With HSE06, we obtain for the Si_2Ge≡Ge• dangling bond with added F, near the SiO2/relaxed Si0.5Ge0.5(001) interface (0.5 Å into the Si0.5Ge0.5 from interface 2) (remark: one site in one model; one charge is only metastable; a lower structure may be missing; this method missed its lab check) a thermodynamic charge transition level ε(+2/0) referenced to the Si0.5Ge0.5 valence band maximum of -1.28 eV.